ZnW2O5Cl4 (I-4m2)
functional: r2SCAN+D4
conduction-band effective mass: 0.28 m_0

CaIr2B2 (Fddd)
functional: r2SCAN meta-GGA
transport spin polarisation Pt (negative for minority spin): 0.0 %
minimum plasma frequency over all directions: 1.96 eV
maximum directional plasma frequency ωp,max: 3.01 eV
product of bulk resistivity and electron mean free path: 41.8 10⁻¹⁶ Ω m²
resistivity–mean free path product along the most favorable axis: 27.8 10⁻¹⁶ Ω m²
worst-axis ρλ product: 65.4 10⁻¹⁶ Ω m²